First-principles data

crystal, space group, case, method, net moment [μB/atom], measured
B20 chromium monogermanide, P213, under uniaxial strain of -0.75% in the [111] direction, N12, 0.33, -
NiTa, Pm-3m, fixed TaCu cell, DFT (r2SCAN), 0.43, -
C15 Fe2Zr, Fd-3m, -, AM05, 0.99, "saturation moment per atom 1.04 μB (cubic Laves, polycrystal, 4.2 K, saturation magnetization)"
VSr2O3, C2/m, -, rMS-RPBEl, 0.00, -